Within r2SCAN, ZrTaNbN [P4/nmm] is found to have an a-axis length of 3.321 angstrom, a c-axis lattice parameter of 11.15 angstrom, a theoretical density of 10.23 g cm⁻³, an average nearest-neighbor distance ⟨dNN⟩ of 2.305 angstrom, an average distance between each Nb atom and its closest neighbour of 2.809 angstrom and an average distance between each Ta atom and its closest neighbour of 2.096 angstrom.

Within r2SCAN, an antimony-for-tin substitution (SbSn) in SnCu4Ag [F-43m] (1 in 4) is found to have an a-axis length of 6.988 angstrom, a mean distance between the dopant and its 16 nearest neighbours of 2.943 angstrom and a per-atom volume change ΔV/V0 of 0.434 %.

InCrS3 [Cmc21] was studied in r2SCAN+rVV10, where its a-axis length equals 3.742 angstrom, its unit cell dimension b equals 17.88 angstrom, its c-axis lattice parameter equals 6.149 angstrom, its theoretical density equals 4.247 g cm⁻³, its average nearest-neighbor distance ⟨dNN⟩ equals 2.427 angstrom and its mean interlayer d-spacing equals 8.938 angstrom.

Within PBEsol, a zirconium-for-hafnium substitution (ZrHf) in Fe5Hf [F-43m] (1 in 4) is found to have an a-axis length of 6.703 angstrom, a mean distance between the dopant and its 16 nearest neighbours of 2.819 angstrom and a per-atom volume change ΔV/V0 of 0.333 %.

Within r2SCAN+rVV10, SnMo2S6 [P3m1] is found to have an a-axis length of 3.313 angstrom and a c-axis lattice parameter of 18.47 angstrom.

A thin (100)-oriented layer of PtNb (about 9 Å thick) was studied in PBEsol, where its a-axis length equals 2.774 angstrom, its unit cell dimension b equals 4.995 angstrom, its average nearest-neighbor distance ⟨dNN⟩ equals 2.718 angstrom and its thickness excluding van der Waals radii equals 6.935 angstrom.

An arsenic-for-nitrogen substitution (AsN) (site 1 of 4) in Ga2In5N7 [I-4m2] (14.3% As) was studied in r2SCAN, where its a-axis length equals 3.511 angstrom, its c-axis lattice parameter equals 35.68 angstrom, its mean distance between the dopant and its 4 nearest neighbours equals 2.583 angstrom and its per-atom volume change ΔV/V0 equals 9.902 %.

Within r2SCAN, a chlorine-for-oxygen substitution (ClO) (site 3 of 4) in Mn2Ca3O7 [Cmc21] (1 in 28) (remark: not the ground state) is found to have an a-axis length of 19.11 angstrom, a unit cell dimension b of 5.365 angstrom, a c-axis lattice parameter of 5.374 angstrom, a mean distance between the dopant and its 2 nearest neighbours of 2.226 angstrom and a per-atom volume change ΔV/V0 of 3.755 %.

Within PBEsol, a thin (100)-oriented layer of In6Y (about 10 Å thick) is found to have an a-axis length of 6.541 angstrom, a unit cell dimension b of 8.379 angstrom, an average nearest-neighbor distance ⟨dNN⟩ of 2.908 angstrom and a thickness excluding van der Waals radii of 8.712 angstrom.

Ga2In3PSb4 [R3m] was studied in r2SCAN, where its a-axis length equals 4.432 angstrom, its c-axis lattice parameter equals 54.53 angstrom, its theoretical density equals 5.382 g cm⁻³, its average nearest-neighbor distance ⟨dNN⟩ equals 2.671 angstrom and its minimum interatomic distance equals 2.557 angstrom.

Within r2SCAN, a gallium-for-silicon substitution (GaSi) (site 10 of 10) in SnSi10C [Pm] (1 in 40) is found to have an a-axis length of 6.633 angstrom, a unit cell dimension b of 3.739 angstrom, a c-axis lattice parameter of 9.320 angstrom, a mean distance between the dopant and its 4 nearest neighbours of 2.349 angstrom and a per-atom volume change ΔV/V0 of 0.091 %.

Al3AuPt2Zr3 [P31m] was studied in r2SCAN, where its a-axis length equals 6.835 angstrom and its c-axis lattice parameter equals 4.012 angstrom.

Within r2SCAN, Ru substituting for Cu in stannite Cu2CdGeSe4 [I-42m] (10% Ru) is found to have an a-axis length of 5.782 angstrom, a c-axis lattice parameter of 11.15 angstrom, a mean distance between the dopant and its 4 nearest neighbours of 2.479 angstrom and a per-atom volume change ΔV/V0 of 0.878 %.

Ba substituting for La in LaInO3 [P63/mmc] (1 in 6) was studied in r2SCAN, where its a-axis length equals 3.854 angstrom, its c-axis lattice parameter equals 12.47 angstrom, its mean distance between the dopant and its 6 nearest neighbours equals 2.653 angstrom and its per-atom volume change ΔV/V0 equals 2.114 %.

niobium(II) sulfide [P3m1] was studied in r2SCAN, where its a-axis length equals 3.297 angstrom and its c-axis lattice parameter equals 3.313 angstrom.

VPt9Pd2 [P4/mmm] was studied in r2SCAN (remark: doubtful: a missing or small moment may come from starting with too little spin, or none), where its a-axis length equals 3.912 angstrom and its c-axis lattice parameter equals 11.74 angstrom.

Within r2SCAN, Ta6NbN7 [Amm2] is found to have an a-axis length of 2.884 angstrom, a unit cell dimension b of 20.57 angstrom and a c-axis lattice parameter of 5.090 angstrom.

Within r2SCAN+D3(BJ), TaZr2HfS8 [C2/m] is found to have an a-axis length of 24.26 angstrom, a unit cell dimension b of 3.572 angstrom and a c-axis lattice parameter of 6.206 angstrom.

A copper-for-iridium substitution (CuIr) in Ni2IrGe [P4/mmm] (1 in 8) was studied in r2SCAN, where its a-axis length equals 3.623 angstrom, its c-axis lattice parameter equals 3.700 angstrom, its mean distance between the dopant and its 12 nearest neighbours equals 2.556 angstrom and its per-atom volume change ΔV/V0 equals -0.739 %.

Within r2SCAN, In substituting for Y in ThSi2-type YSi2 [I41/amd] (1 in 10) is found to have an a-axis length of 4.019 angstrom, a c-axis lattice parameter of 14.37 angstrom, a mean distance between the dopant and its 12 nearest neighbours of 3.098 angstrom and a per-atom volume change ΔV/V0 of 0.812 %.

Within r2SCAN, a cobalt-for-chromium substitution (CoCr) in Pd6MnCr [P4/mmm] (1 in 4) is found to have an a-axis length of 3.889 angstrom, a c-axis lattice parameter of 7.793 angstrom, a mean distance between the dopant and its 12 nearest neighbours of 2.728 angstrom and a per-atom volume change ΔV/V0 of -0.394 %.

NiCoCr6Nb2Ta2 [P2/m] was studied in PBEsol, where its a-axis length equals 4.923 angstrom, its unit cell dimension b equals 4.709 angstrom, its c-axis lattice parameter equals 6.818 angstrom, its theoretical density equals 10.29 g cm⁻³, its average nearest-neighbor distance ⟨dNN⟩ equals 2.507 angstrom and its mean bond length at the Co site for 6-fold coordination equals 2.454 angstrom.

BaAg5Zn2 [Immm] was studied in r2SCAN, where its a-axis length equals 4.301 angstrom, its unit cell dimension b equals 7.611 angstrom, its c-axis lattice parameter equals 10.32 angstrom, its theoretical density equals 7.936 g cm⁻³, its average nearest-neighbor distance ⟨dNN⟩ equals 2.694 angstrom and its minimum interatomic distance equals 2.561 angstrom.

Within r2SCAN, W substituting for Ga in B2 CoGa [Pm-3m] (1 in 16) is found to have an a-axis length of 2.865 angstrom, a mean distance between the dopant and its 8 nearest neighbours of 2.468 angstrom and a per-atom volume change ΔV/V0 of 2.236 %.